PBEsol on rescaled r2SCAN geometries gives C trapped at a vacancy in W [Im-3m] (C next to 5 W) (remark: not checked against measurements) a vacancy trapping energy of interstitial carbon neglecting zero-point energy (positive when trapping is favorable) of 2.17 eV and a C–vacancy binding energy (relative to interstitial C, positive for attraction, with r2SCAN ZPE correction) of 2.20 eV.